First-principles data

According to DD-PBE0 on HSE06 geometries, O_N-Si_N in β-Si3N4 (P6_3/m) (net charge -1, electron spin 1/2, host N sites with 3 bonds to Si averaging 1.74 Å and 3 averaging 1.74 Å, symmetry close to C1) has a net spin on all the N atoms of 0.20 electrons, a net spin on all the O atoms of 0.07 electrons and a net spin on all the Si atoms of 0.73 electrons.